| Formula | Space group | Method | ΔH$_f$ [eV per atom] |
|---|---|---|---|
| CdGaSn2 | P4/mmm | optPBE-vdW | 0.06 |
| Ti5NbRh2 | P-4m2 | r2SCAN+SOC | -0.43 |
| SrIn$_2$I$_4$ | No. 12 | r2SCAN+rVV10 | -1.33 |
| Ag$_2$HgSnS$_2$Te$_2$ | No. 42 | r²SCAN | -0.22 |